Calculated properties

At the PBE+U level, Pb3VO4F (I4/mcm) shows a formation energy from the elements of -1.77 eV/atom.

According to PET-OMAD-S (machine-learned potential), Ti2ZrBa3O9 (Pmm2) (+1% [001] uniaxial strain) has an average volume per atom of 13.5 A^3/atom.